Simulation summary

Nb2Ir2GaSb (space group No. 122) by MS0 => calculated E_gap 0.5 eV
CdSr4O5 (space group No. 12) by HSE => calculated E_gap 3.9 eV
Nb2Pt2Se3STe4, free-standing 2D crystal by r²SCAN => calculated E_gap 0.0 eV
Ag3SbO4 (space group No. 218) by LAK => calculated E_gap 0.0 eV
Ti2V4MoWSi4 (space group No. 8) by HSE => calculated E_gap 0.0 eV
CaAg2Se2 (space group No. 164), (11-20) surface, 8.6 Å film by HSE => calculated E_gap 1.8 eV
RuAl12 (space group No. 204), (001) surface, 11.2 Å film by HSE => calculated E_gap 0.0 eV
Ru2CoNiGe4 (space group No. 8), (010) surface, 5.6 Å film by GGA-PBEsol => calculated E_gap 0.0 eV
BeHgS2 (space group No. 122), (110) surface, 7.7 Å film by WC => calculated E_gap 2.0 eV
Fe2As2SbP (space group No. 12) by SCAN => calculated E_gap 0.3 eV
TiSi3O8 (space group No. 71) by HSE => calculated E_gap 3.6 eV
FeAl2Cd4 (space group C2/m) by WC => calculated E_gap 0.0 eV